An O atom (bonded to 3 In and 1 Zn; 2.56 Å from the defect) at an O vacancy with one H 2.2 Å away (charge -1; as H on metal; the missing O was bonded to 1 In, 1 Ga and 2 Zn; the metals nearest to the vacant site are Zn at 1.4 Å, Ga at 1.5 Å, Zn at 2.0 Å, In at 2.4 Å and Zn at 3.4 Å) in a-In–Ga–Zn–O with cation ratio In:Ga:Zn = 4:2:3 was studied in r2SCAN (remark: not checked against measurements; a learned potential made the glass; it may ionize in a larger cell; metals trap two of the electrons, and in HSE06 such forms are almost never as stable as charge +1; without the cell's charged background, about 0.2 eV higher per unit of positive charge; with the core hole its sign may differ), where its initial-state O 1s core-level binding energy shift relative to the O average in the defect-free film equals 0.42 eV and its initial-state ΔBE(O 1s) vs. the same atom without the defect equals -0.09 eV. An O atom (bonded to 1 Ga and 3 Zn; 3.27 Å from the defect) at interstitial H (charge -1; as H on metal; nearest metals Zn at 1.6 Å, Zn at 1.7 Å, Ga at 2.5 Å, Zn at 2.9 Å and Zn at 2.9 Å) in amorphous Ga-Zn-O with Ga:Zn = 1:2 was studied in r2SCAN (remark: not checked against measurements; a learned potential made the glass; usually not the lowest form at this charge; includes a lasting rearrangement of the glass; without the cell's charged background, about 0.2 eV higher per unit of positive charge; with the core hole its sign may differ), where its initial-state O 1s core-level binding energy shift relative to the O average in the defect-free film equals -0.44 eV and its initial-state ΔBE(O 1s) vs. the same atom without the defect equals -0.20 eV. An O atom (bonded to 3 In; 3.15 Å from the defect) at an O vacancy (charge +2; the missing O was bonded to 3 Ga; nearest metals Ga at 2.0 Å, Ga at 2.1 Å, Ga at 2.2 Å, In at 3.2 Å and Ga at 3.7 Å) in amorphous In-Ga-O with In:Ga = 1:2 was studied in r2SCAN (remark: not checked against measurements; a learned potential made the glass; includes a lasting rearrangement of the glass; without the cell's charged background, about 0.2 eV higher per unit of positive charge; with the core hole its sign may differ), where its initial-state O 1s core-level binding energy shift relative to the O average in the defect-free film equals -0.07 eV and its initial-state ΔBE(O 1s) vs. the same atom without the defect equals 0.22 eV. Within r2SCAN, an O atom (bonded to 3 In and 1 Zn; 3.82 Å from the defect) at an O vacancy (charge 0; the missing O was bonded to 3 In; nearest metals In at 1.5 Å, In at 2.2 Å, In at 2.6 Å, In at 3.5 Å and Zn at 3.5 Å) in a-In–Ga–Zn–O with cation ratio In:Ga:Zn = 5:1:6 (remark: not checked against measurements; a learned potential made the glass; includes a lasting rearrangement of the glass; with the core hole its sign may differ) is found to have an initial-state O 1s core-level binding energy shift relative to the O average in the defect-free film of 0.09 eV and an initial-state ΔBE(O 1s) vs. the same atom without the defect of 0.13 eV. An O atom (bonded to 3 In and 1 Zn; 2.67 Å from the defect) at an O vacancy (charge 0; the missing O was bonded to 3 In and 1 Zn; nearest metals In at 1.8 Å, In at 2.1 Å, Zn at 2.4 Å, In at 2.4 Å and Ga at 2.9 Å) in a-In–Ga–Zn–O with cation ratio In:Ga:Zn = 3:1:1 was studied in r2SCAN (remark: not checked against measurements; a learned potential made the glass; with the core hole its sign may differ), where its initial-state O 1s core-level binding energy shift relative to the O average in the defect-free film equals 0.70 eV and its initial-state ΔBE(O 1s) vs. the same atom without the defect equals 0.54 eV. An O atom (bonded to 2 Ga and 1 Zn; 3.82 Å from the defect) at interstitial H (charge +1; as a hydroxyl; nearest metals Ga at 2.5 Å, Ga at 2.5 Å, Ga at 2.8 Å, Zn at 3.1 Å and Zn at 3.3 Å) in amorphous Ga-Zn-O with Ga:Zn = 5:1 was studied in r2SCAN (remark: not checked against measurements; a learned potential made the glass; without the cell's charged background, about 0.2 eV higher per unit of positive charge; with the core hole its sign may differ), where its initial-state O 1s core-level binding energy shift relative to the O average in the defect-free film equals -0.26 eV and its initial-state ΔBE(O 1s) vs. the same atom without the defect equals 0.20 eV. Within r2SCAN, an O atom (bonded to 3 Ga; 3.20 Å from the defect) at interstitial H (charge +1; as a hydroxyl; nearest metals Zn at 2.3 Å, Zn at 2.6 Å, In at 2.7 Å, Ga at 2.7 Å and Zn at 2.7 Å) in non-crystalline InGaZnO4 formed by cooling at 270 kelvin per picosecond (remark: not checked against measurements; a learned potential made the glass; without the cell's charged background, about 0.2 eV higher per unit of positive charge; with the core hole its sign may differ) is found to have an initial-state O 1s core-level binding energy shift relative to the O average in the defect-free film of 0.39 eV and an initial-state ΔBE(O 1s) vs. the same atom without the defect of 0.30 eV. Within r2SCAN, an O atom (bonded to 2 Ga and 1 Zn; 3.30 Å from the defect) at interstitial H (charge +1; as a hydroxyl; nearest metals Ga at 2.5 Å, Ga at 2.6 Å, Ga at 2.7 Å, Zn at 2.9 Å and Ga at 2.9 Å) in amorphous Ga-Zn-O with Ga:Zn = 2:1 (remark: not checked against measurements; a learned potential made the glass; includes a lasting rearrangement of the glass; without the cell's charged background, about 0.2 eV higher per unit of positive charge; with the core hole its sign may differ) is found to have an initial-state O 1s core-level binding energy shift relative to the O average in the defect-free film of 0.28 eV and an initial-state ΔBE(O 1s) vs. the same atom without the defect of 0.12 eV.